Within PBEsol on HSE06 geometries, an Y monovacancy adjacent to N incorporated on the O sublattice in cubic Y₂O₃ [No. 206] (charge -1, spin 1/2, on the Y site with 6 O at a mean 2.28 Å, about C1 symmetry, nucleus: Y with 6 O at 2.24 to 2.33 Å, 5.0 Å from the atom with the most spin) (remark: this charge is never the stable one; the isotropic part lacks core polarization) is found to have an isotropic ⁸⁹Y hyperfine coupling a of -2.77 MHz and an axial ⁸⁹Y hyperfine coupling b (A∥ = a + 2b) of -0.29 MHz.
Within r2SCAN on HSE06 geometries, a substitutional S impurity adjacent to a substitutional Al impurity in C [No. 227] (charge 0, spin 1/2, about Cs symmetry, nucleus: C with 4 C at 1.51 to 1.55 Å, 3.92 Å from the atom with the most spin, mean of 2 alike) (remark: in a test radical the isotropic part was over 25% off the all-electron value) is found to have an isotropic ¹³C hyperfine coupling a of 32.1 MHz and an axial ¹³C hyperfine coupling b (A∥ = a + 2b) of 1.91 MHz.
S incorporated on the O sublattice adjacent to Hf incorporated on the Si sublattice in α-quartz SiO₂ (charge +3, spin 1/2, about C1 symmetry, nucleus: Hf with 6 O at 1.89 to 2.56 Å, part of the defect, 3.84 Å from the atom with the most spin) was studied in PBEsol on HSE06 geometries (remark: the isotropic part lacks core polarization), where its isotropic ¹⁷⁷Hf hyperfine coupling a equals -0.86 MHz and its axial ¹⁷⁷Hf hyperfine coupling b (A∥ = a + 2b) equals 0.26 MHz.
Sr incorporated on the Zr sublattice adjacent to Ge incorporated on the Zr sublattice in monoclinic ZrO₂ (in its lowest form at each charge) was studied in DD-r2SCAN (remark: the pair may not be bound; its two charges lie on unlike sites or axes; not checked against measurements), where its transition level above valence band (-2/-4) equals 4.84 eV, its pressure coefficient of the transition level's height above the valence band (-2/-4) equals 50 meV/GPa and its pressure coefficient of the transition level's depth below the conduction band (-2/-4) equals -48 meV/GPa.
the aqueous cleavage of the Si-Si bond of Si(OH)F-Si on an edge of a ten-atom silicon cage capped with H, as on a (100) face (a cluster model of silicon), by water (helped by H₃PO₄) (3 further explicit waters, etchant at 1 mol/L, associative path) was studied in ωB97M-V/SMD//B3LYP-D4 (remark: this method missed its lab check), where its electronic energy of the product complex relative to the separated reactants equals -124.3 kJ/mol.
Within DD-PBE0 on HSE06 geometries, Se incorporated on the C sublattice in 4H-SiC (4H polytype, charge +1, spin 1/2, on the hexagonal site of C, about Cs symmetry) is found to have a net spin on all the C atoms of 0.28 electrons, a net spin on all the Se atoms of 0.02 electrons and a net spin on all the Si atoms of 0.70 electrons.
The band of the rock of SiH3 bonded to Ge (2 modes per cell) at the reacting site after the step SiH4(g) → SiH3* + H* (at neighbouring atoms of two dimers in one row (bare Ge and bare Ge)) on clean Si(001)-2×1 (2.4 nm² cell) was studied in DFT (PBEsol) (remark: not checked against measurements; the product may have lower forms), where its infrared intensity (per cell, field normal to the surface) equals 0.4 km/mol.
Within HSE06 on r2SCAN geometries, an O atom (neighbours Ga at 1.91 Å (which has 5 O), Zn at 2.01 Å (5 O), Zn at 2.06 Å (4 O), Zn at 2.07 Å (4 O); 2.72 Å from the defect) at an O vacancy (charge 0; the missing O was bonded to 2 Ga and 1 Zn; nearest metals Ga at 1.5 Å, Ga at 1.6 Å, Zn at 2.3 Å, Zn at 3.3 Å and Ga at 3.6 Å) in amorphous gallium zinc oxide with an atomic Ga:Zn ratio of 1:1 (remark: such values missed their lab check; a learned potential made the glass) is found to have a quadrupole coupling C_Q of ¹⁷O of -2.32 MHz and a field-gradient asymmetry η of 0.73.
Ni incorporated on the Mg sublattice in rock-salt MgO (charge 0, spin 1, about Oh symmetry, nucleus: Mg with 6 O at 2.10 Å, 4.21 Å from the atom with the most spin, mean of 6 alike) was studied in PBEsol on HSE06 geometries, where its quadrupole coupling eQVzz/h of ²⁵Mg equals 0.61 MHz and its net spin on the atom (in its Voronoi cell) equals 0.006 electrons.
Cs/GaSe monolayer with one upper-face Se monovacancy (one Cs atom, no substrate) was studied in RPBE on r2SCAN+rVV10 geometries (remark: the same calculation in r2SCAN+rVV10 missed its lab check; may not be converged), where its energy relative to the free atom (at the transition state for passing through) equals 2.77 eV and its energy relative to an adatom on the pristine sheet (at the transition state for passing through) equals 3.69 eV.
Al on Si's site next to O on N's site in β-Si3N4 [P63/m] (on the N site with 3 Si neighbours at a mean 1.73 Å, net spin 0 μB at charge 0 and 1 μB at charge -1) was studied in r2SCAN meta-GGA (remark: one charge is never the lowest (negative U); such values missed their lab check), where its relaxation energy (charge 0, from the geometry of charge -1) equals 3.32 eV.
A P-on-In antisite adjacent to N incorporated on the P sublattice in zinc-blende InP (charge +1, spin 1/2, about C3v symmetry, nucleus: In with 4 P at 2.55 to 2.56 Å, 4.43 Å from the atom with the most spin, mean of 3 alike) was studied in HSE06 hybrid DFT (remark: this charge is never the stable one; the isotropic part lacks core polarization), where its principal ¹¹⁵In hyperfine value (smallest in size) equals -6.97 MHz, its principal ¹¹⁵In hyperfine value (middle in size) equals -7.42 MHz and its principal ¹¹⁵In hyperfine value (largest in size) equals -8.03 MHz.
An H atom (neighbours In at 1.79 Å (which has 4 O), Ga at 2.09 Å (4 O); nearest O at 2.38 and 2.52 Å) at interstitial H (charge -1; as H on metal; nearest metals In at 1.8 Å, Ga at 2.1 Å, In at 2.7 Å, In at 2.9 Å and In at 3.3 Å) in amorphous indium gallium oxide with an atomic In:Ga ratio of 3:1 was studied in LAK on r2SCAN geometries (remark: such values missed their lab check, which had only other elements; a learned potential made the glass; usually not the lowest form at this charge), where its quadrupole coupling C_Q of ²H equals 0.049 MHz and its field-gradient asymmetry η equals 0.29.
the transition state for F penetration into the Ir(111) surface (the most weakly bound atom of an adsorbed layer of 10.3 F atoms/nm² (6 per cell), with the others left on the surface, between its most stable site on the surface and that 2.15 to 4.3 Å deep) was studied in rev-vdW-DF2 (remark: rough, as the saddle is mainly a motion of other atoms; the saddle leads to a state with a displaced host atom), where its vibrational frequency of F in the fixed host (lower of two modes across the path) equals 358 cm⁻¹ and its vibrational frequency of F in the fixed host (higher of two modes across the path) equals 393 cm⁻¹.
Within HSE06 on r2SCAN geometries, an O atom (bonded to 2 Ga and 2 Zn; to 1 Ga and 2 Zn without the defect; 2.50 Å from the defect) at an O vacancy (charge 0; the missing O was bonded to 2 Ga and 1 Zn; nearest metals Zn at 1.5 Å, Ga at 1.9 Å, Ga at 2.4 Å, Zn at 3.2 Å and Zn at 3.4 Å) in amorphous gallium zinc oxide with an atomic Ga:Zn ratio of 1:2 (remark: such values missed their lab check; a learned potential made the glass) is found to have a quadrupole coupling C_Q of ¹⁷O of -4.04 MHz.
An ordered monolayer of the phosphonic acid C4H11O3P (R-PO(OH)2 → RPO3H* + ½ H2, R = butyl) on Re(0001) (clean surface) (4.36 molecules per nm², 2 per cell) was studied in BEEF-vdW on rev-vdW-DF2 geometries (remark: not checked against measurements), where its reaction energy per molecule (from the uncoated surface and the gas, negative if favourable) equals -1.90 eV and its work function of the uncoated surface equals 5.23 eV.
Within rev-vdW-DF2, CHCHCCHC bound to the Si-terminated (210) face of HfSi (unit cell with b < c < a) is found to have a shortest bond from adsorbate C to surface Si of 1.88 Å, a shortest bond from adsorbate C to surface Hf of 2.15 Å, a longest C-C bond length within the adsorbate of 1.43 Å and a C-H bond length within the adsorbate of 1.10 Å.
A C atom (in C2H6Al; bonded to 3 H and Al; C-Al 1.99 Å) of the adsorbed product of the step O-H* + AlMe3 → O-AlMe2* + CH4 on TiN(111) with a mixed O/OH termination (O:OH = 2:1) filling all sites of the next N layer (coverage 1.08 per nm²) was studied in PBEsol ΔSCF on r2SCAN+rVV10 geometries (remark: not checked against measurements; an idealized termination; the product may have lower forms; the hole is probably overscreened in this small cell), where its core-level C 1s binding-energy shift (relative to C bonded to 3 H and Al in gaseous AlMe3, after adding the adsorbate-free surface's work function) equals -1.91 eV.
Within LAK on r2SCAN geometries, an O atom (bonded to 1 In, 1 Ga and 2 Zn; 3.21 Å from the defect) at an O vacancy with one H 4.3 Å away (charge +1; as H on metal; the missing O was bonded to 3 Ga and 1 Zn; the metals nearest to the vacant site are Ga at 2.1 Å, Zn at 2.2 Å, Ga at 2.4 Å, Ga at 2.5 Å and Ga at 3.1 Å) in amorphous InGaZnO4 of low density (5.53 g/cm³) (remark: such values missed their lab check; a learned potential made the glass; the structure isn't a minimum in HSE06) is found to have a quadrupole coupling C_Q of ¹⁷O of 2.00 MHz.
Within RPBE//rev-vdW-DF2, SiCl₄* dissociating into SiCl₃* and Cl* on Ni/Si-terminated NiSi (111) precovered with 1.9 1-dimethylamino-2-propoxide per square nanometre (1.54 nm² cell, dmap: 1-dimethylamino-2-propoxide) (remark: the layer has a lower arrangement that the search missed; DFT didn't follow the whole path) is found to have an energy of the transition state relative to the gas-phase reactant of 1.76 eV.
Within HSE06-D3(BJ) on r2SCAN+rVV10 geometries, one H2 molecule on free-standing monolayer 1H-MoSe2 with O in place of one Se of the upper face (remark: r2SCAN+rVV10 missed its lab check on the few such cases measured) is found to have an adsorption energy (in its physisorption well on the upper side, negative if bound) of -0.125 eV.
Within transition-state theory with Eckart tunneling on CCSD(T)//ωB97X-D3(BJ), the gas-phase formation of SiH₄ and BH₂I from SiH₃I and BH₃ via ligand exchange (remark: not checked against measurements; its basis overbinds saddles with such heavy atoms, so the barrier is probably too low) is found to have a log10 of the rate constant in cm³ molecule⁻¹ s⁻¹ (100 °C, high-pressure limit) of -20.2, a log10 of the rate constant in cm³ molecule⁻¹ s⁻¹ (200 °C, high-pressure limit) of -18.6, a log10 of the rate constant in cm³ molecule⁻¹ s⁻¹ (300 °C, high-pressure limit) of -17.6 and a log10 of the rate constant in cm³ molecule⁻¹ s⁻¹ (400 °C, high-pressure limit) of -16.8.
Within PBE0-D3(BJ)//ωB97X-D3(BJ), the gas-phase formation of Si(NH₂)₄ and HBr from SiBr(NH₂)₃ and NH₃ by protonolysis (remark: the same calculation in ωB97M-V missed its lab check on activation energies) is found to have a transition-state enthalpy at 298 K (relative to the separated reactants, singlet path, step 1 of 2) of 44.8 kJ/mol.
Within r2SCAN with HSE06 band edges, Pd on B's site in zinc-blende BP [F-43m] (in the growth that favours it most, with chemical potentials relative to the elements of -0.52 eV for Pd and -0.48 eV for B) (remark: the defect may not keep this charge in a larger cell; an unsure finite-size correction; not checked against measurements) is found to have a formation energy with Fermi level at valence band top (charge +3) of 3.69 eV.